DFT results

Crystal & Symmetry & Theory & Result \\
\hline
CrO3 & P-1 & r²SCAN+rVV10 & ΔE vs. competing phases 126 meV atom⁻¹ \\
CuSrBa$_3$O$_5$ & Cmcm & DFT-r2SCAN & ΔE vs. competing phases 40 meV atom⁻¹ \\
15R-silicon carbide & R3m & DFT-PBE & ΔE vs. competing phases -204 meV atom⁻¹ \\
ordered W$_{0.5}$Mo$_{0.5}$F$_3$ & P4/mmm & r²SCAN+U & ΔE vs. competing phases 29 meV atom⁻¹ \\
V$_5$F$_{12}$ & C2/m & r²SCAN+U & ΔE vs. competing phases 25 meV atom⁻¹ \\
K2Li4Te3 & I4/mmm & DFT-r2SCAN & ΔE vs. competing phases 6 meV atom⁻¹ \\
MnCN2 & Pnnm & DFT-r2SCAN & ΔE vs. competing phases 56 meV atom⁻¹ \\
MnCa$_3$O$_4$ & Cmc2$_1$ & r²SCAN+rVV10 & ΔE vs. competing phases 29 meV atom⁻¹ \\
AlMgKH$_6$ & I4/mmm & DFT-r2SCAN & ΔE vs. competing phases 60 meV atom⁻¹ \\
AlHSe & P2$_1$/m & r²SCAN+rVV10 & ΔE vs. competing phases 0 meV atom⁻¹ \\
spinel Sc$_2$ZnSe$_4$ & - & r²SCAN+rVV10 & ΔE vs. competing phases 14 meV atom⁻¹ \\
OsO2 & Pmn21 & DFT-r2SCAN & ΔE vs. competing phases 91 meV atom⁻¹; electronic DOS g(E$_F$) 0.25 per eV per atom \\